First-principles data

| Formula | Space group | Theory | Result | measured |
|---|---|---|---|---|
| rhombohedral NbMnCo3Si (niobium manganese cobalt silicide) | No. 160 | r²SCAN | density 7.90 g/cm³; energy above competing phases 76 meV/atom; cohesive energy 5.08 eV/atom; states at Fermi level 0.44 per eV per atom | - |
| trigonal BiLuAsCl3 | No. 147 | r2SCAN+rVV10 | density 5.13 g/cm³; energy above competing phases 58 meV/atom; cohesive energy 4.06 eV/atom | - |
| trigonal CsSc10Te12 (cesium scandium telluride) | No. 147 | r²SCAN | density 5.36 g/cm³; energy above competing phases 5 meV/atom; cohesive energy 4.37 eV/atom; states at Fermi level 0.49 per eV per atom | - |
| rhombohedral Ca2Hf3N5 (calcium hafnium nitride) | No. 166 | r2SCAN+rVV10 | density 9.07 g/cm³; energy above competing phases -2 meV/atom; cohesive energy 6.80 eV/atom; states at Fermi level 0.13 per eV per atom | - |
| orthorhombic SrTa2O6 (strontium metatantalate) | No. 62 | r²SCAN | density 7.64 g/cm³; energy above competing phases -30 meV/atom; cohesive energy 7.16 eV/atom | - |
| monoclinic SeO2 (selenium dioxide) | No. 6 | r2SCAN+rVV10 | density 3.93 g/cm³; cohesive energy 3.50 eV/atom | SeO2 (downeyite, P42/mbc): density = 4.15 g/cm³ |
| rhombohedral KBa3Ir6O19 (potassium barium iridium oxide) | No. 146 | r²SCAN | density 7.56 g/cm³; energy above competing phases 13 meV/atom; cohesive energy 5.01 eV/atom; states at Fermi level 0.22 per eV per atom | - |
| Ti2V2Mn3Co | R-3m | r²SCAN | density 6.38 g/cm³; energy above competing phases 44 meV/atom; cohesive energy 4.35 eV/atom; states at Fermi level 0.58 per eV per atom | - |
| orthorhombic AlMoSiH | No. 62 | r²SCAN | density 5.59 g/cm³; cohesive energy 4.24 eV/atom; states at Fermi level 0.038 per eV per atom | - |
| Zn7In2As2Se7 | F222 | r²SCAN | density 5.33 g/cm³; energy above competing phases 30 meV/atom; cohesive energy 2.86 eV/atom | - |
| monoclinic Ti4Os5Ge (titanium osmium germanide) | No. 11 | r²SCAN | density 13.98 g/cm³; energy above competing phases 0 meV/atom; cohesive energy 6.98 eV/atom; states at Fermi level 0.06 per eV per atom | - |
| Ag | Cm | r2SCAN+rVV10 | density 10.32 g/cm³; energy above competing phases 37 meV/atom; cohesive energy 3.13 eV/atom; states at Fermi level 0.28 per eV per atom | Ag (fcc, Fm-3m): cohesive energy = 284.6 kJ/mol; Ag (phase not stated): density = 10.5 g/cm³ (293 K, cubic) |